{"formula": "monoclinic GaAlIn₂NAs₃", "sg": "#8", "xc": "HSE06 hybrid DFT", "mean distance from the N site to its 4 nearest neighbours [Å]": 2.090}